First-principles data

With r²SCAN+SOC, we obtain for Ti3N [P6_322] a formation energy of -1.09 eV per atom. Calculations on YCoH6 [R-3m] with GAM yield a mean electron effective mass of 0.66 electron masses. With DFT-LDA, we obtain for ScNiSi [P-62m] (on the lattice of ScNiAl) a density of states within about 0.2 eV of the Fermi level of 0.395 states/eV per atom. With r2SCAN meta-GGA, we obtain for Ba3Sr3AsP2Br3 [Cm] a volume of 35.2 Å³ per atom. Calculations on BaCu4As2 [Cmmm] with PET-OMAD-S (machine-learned potential) yield a lowest optical phonon at the zone centre (negative if imaginary) of 27.90 cm⁻¹. Calculations on SnAs2Se2Te2 [R3m] with r²SCAN+rVV10 yield a lowest optical phonon at the zone centre (negative if imaginary) of -64.96 cm⁻¹. With MACE-MPA-0 (machine-learned potential), we obtain for ZrPd2Ag [I4/mmm] a volume of 17.1 Å³ per atom. Calculations on MgZn2Te3 [Imm2] with DFT (PBEsol) (remark: without LO-TO splitting) yield a highest zone-center phonon frequency of 260 cm⁻¹.